Calculated properties

HfO2 (Pca21), at 10 GPa | r2SCAN | longest distance from Hf to its first shell of neighbours 2.184 Å | change in volume -3.909 %
HfSe3 (P21/m), +0.75% [010] uniaxial strain | r2SCAN+D3(BJ) | longest distance from Hf to its first shell of neighbours 2.872 Å | mean transverse strain -0.144 %
Sc9Hf2Zr (Immm), -0.75% [010] uniaxial strain | r2SCAN | longest distance from Hf to its first shell of neighbours 3.266 Å | mean transverse strain 0.289 %
Hf2SnSSe5 (Cm), +1% [010] uniaxial strain | r2SCAN+D3(BJ) | longest distance from Hf to its first shell of neighbours 2.720 Å | mean transverse strain -0.242 %
Hf2TiCoV4Ge4 (Amm2), under 10 GPa pressure | r2SCAN | longest distance from Hf to its first shell of neighbours 2.609 Å | change in volume -5.773 %
HfAl5 (Cmmm) | r2SCAN | longest distance from Hf to its first shell of neighbours 2.921 Å
HfZrCo2Zn (Imm2), +2.25% [010] uniaxial strain | r2SCAN | longest distance from Hf to its first shell of neighbours 3.376 Å | mean transverse strain -0.662 %
Hf3PbO8 (Immm) | r2SCAN | longest distance from Hf to its first shell of neighbours 2.106 Å
ordered Hf0.5Zr0.5O2 (Pmn21), -3% [100] uniaxial strain | r2SCAN | longest distance from Hf to its first shell of neighbours 2.513 Å | mean transverse strain 0.778 %
HfZrNiS4 (Cm), -1% biaxial strain in the (001) plane | r2SCAN | longest distance from Hf to its first shell of neighbours 2.907 Å | strain normal to the (001) plane 0.598 %
HfNbTa2Ge2 (Cmcm), at 2.5 GPa | r2SCAN | longest distance from Hf to its first shell of neighbours 2.756 Å | change in volume -1.380 %
Hf3SnO8 (I-42m), +3.6% biaxial strain in the (001) plane | r2SCAN (remark: doubtful: the result may have an error that comes from the set-up or the analysis) | longest distance from Hf to its first shell of neighbours 2.261 Å